First-principles data

[CCSD(T)//ωB97X-D3(BJ)] dissociative electron capture by gaseous Ir(CO)(NH3) to form the Ir(CO)⁻ anion and neutral NH3 (remark: not checked against measurements; includes a large, rough spin-orbit shift): thermochemical threshold energy at 0 K = 0.34 eV
[ωB97M-V//ωB97X-D3(BJ)] the gas-phase dissociative ionization e⁻ + SiH2(OtBu) → SiH(OtBu) + H⁺ + 2 e⁻ (remark: not checked against measurements): thermochemical threshold energy at 0 K = 15.64 eV